Calculated properties

## SrCa2SSe2 (space group Immm), -3.6% biaxial strain in the (001) plane
LDA results
energy relative to the unstrained cell: 25.53 meV/atom
mean in-plane stress, positive in tension: -4.766 GPa